Calculated properties

Within r2SCAN+rVV10, the reaction O-SiF3* + H2O → O-SiF2(OH)* + HF (co-reactant's ligand exchange; following O-H* + SiF4 → O-SiF3* + HF; the grafted Si is bonded to one O of the surface) on α-cristobalite SiO$_2$(101) surface with 4.9 single silanol groups/nm² (1.63 nm² cell) is found to have a vacuum-aligned highest occupied eigenvalue of the initial slab of -8.27 eV, an energy of the slab's lowest unoccupied state relative to the vacuum level before reaction of -1.59 eV and a Δμ$_z$ per cell at the TS relative to the surface before reaction (z along the outward normal) of -0.41 e Å.
Within r2SCAN+rVV10, the etch step Br2(g) → Br (held as an anion, near the surface but with no covalent bond to it) + Br (on the site's own Si and its neighbour Si), with the surface's Si-Si (the named bond) parted (the first reaction of Br2 near the Si-Si chain bond of (*Si)(*SiH)SiBr2; once the site has reacted with 1 HBr) on hydrogen-terminated silicon (110) with one Si-H bond per top-layer atom (1.25 nm² cell) (remark: its k-points omit Γ, so the gap may be too wide) is found to have a pre-reaction highest occupied energy level of the slab with respect to vacuum of -5.57 eV and a slab LUMO energy vs. vacuum before the reaction step of -3.58 eV.
Within r2SCAN+rVV10, the etch step (*Ge)SiHF2 → *GeH + SiF2(g) (SiF2 leaving) on Ge(111), with one H on each top Ge atom (1.25 nm² cell) (remark: its k-points omit Γ, so the gap may be too wide) is found to have a pre-reaction highest occupied energy level of the slab with respect to vacuum of -4.90 eV, a slab LUMO energy vs. vacuum before the reaction step of -3.41 eV and a highest occupied energy level of the slab relative to vacuum after the reaction step and removal of any gaseous product of -4.69 eV.